Computed values

MVS gives BiSeBr (P21/m) a median energy of optical transitions of 5.043 eV.
LAK predicts that Li3AsO4 (P-43n) (+1.5% biaxial strain in the (001) plane) has a median energy of optical transitions of 11.32 eV.
MS-B86bl gives InSc3O6 (R3, rhombohedral) a median energy of optical transitions of 8.149 eV.
r²SCAN gives Ag2BeGeTe3S (P1, triclinic) (on the lattice of BeAg2SnTe3S) a median energy of optical transitions of 3.530 eV.
r²SCAN+rVV10 predicts that Ga4PAsSb2 (Amm2, orthorhombic) (at 0.5 GPa) has a median energy of optical transitions of 3.777 eV.
r²SCAN+D3(BJ) predicts that Zr2SOH2Br2 (Pm, monoclinic) (+2.4% shear strain between [100] and [010]) has a median energy of optical transitions of 6.004 eV, an E(ε) − E(0) of 2.201 meV/atom and a stress in shear of 1.706 GPa.
PBEsol gives zircon VScO4 a median energy of optical transitions of 6.332 eV.
PBEsol gives AgCuSO4 (I-4) a median energy of optical transitions of 7.715 eV.